Hg3Ho (P63/mmc), (10-10) surface | r²SCAN | work function φ 4.10 eV